orthorhombic Ga4PAsSb2 (space group Amm2) / SevenNet-0 (machine-learned potential) / bulk modulus K: 48 GPa
FeRhCo4 (space group Amm2) / GGA-PBEsol / bulk modulus K: 211 GPa
tetragonal aluminum niobate (space group I-4m2) / MACE-MPA-0+D3(BJ) (machine-learned potential) / bulk modulus K: 170 GPa
cubic YAlF6 (space group Fm-3m) / PET-MAD-S 1.6 (machine-learned potential) / bulk modulus K: 96 GPa
orthorhombic InGaB2Sb4 (space group Amm2) / HISS / bulk modulus K: 75 GPa
tetragonal KCsMg2As2 (space group P4mm) / PET-OMAD-S (machine-learned potential) / bulk modulus K: 21 GPa
monoclinic CdHgZnSe3 (space group Cc) / MACE-MPA-0 (machine-learned potential) / bulk modulus K: 44 GPa
SrPdBr6 (space group R-3) / GGA-PBEsol / bulk modulus K: 27 GPa
orthorhombic V6AlSn (space group Amm2) / GGA-PBEsol / bulk modulus K: 168 GPa
tetragonal LaYAgCu (space group P4mm) / GGA-PBEsol / bulk modulus K: 67 GPa
CrWPt8Pd2 (space group Fmmm) / GGA-PBEsol / bulk modulus K: 269 GPa
hexagonal TiSiC2 (space group P6_3mc) / PET-OMat-S (machine-learned potential) / bulk modulus K: 180 GPa